Crystal, Space group, Method, Result
monoclinic Nd2W2O9, #14, r2SCAN meta-GGA, formation enthalpy -2.99 eV/atom
rhombohedral Mg2NbVO6, #146, r²SCAN+U, formation enthalpy -2.92 eV/atom
orthorhombic Cr3Pt5, #65, r2SCAN meta-GGA, "ħω_p 4.60 eV; vF,rms 3.75 ×10⁵ m/s; product of electrical resistivity ρ and carrier mean free path λ 9.87 ×10⁻¹⁶ Ω m²; minimum plasma frequency 4.46 eV; ωp,max 4.76 eV; best-axis ρλ 9.53 ×10⁻¹⁶ Ω m²"
monoclinic Au2Ga2Se3S, #5, HSE06 hybrid DFT, computed lowest direct bandgap 2.36 eV; computed energy gap including spin-orbit interaction 2.15 eV; computed spin-orbit-corrected direct band-gap energy 2.31 eV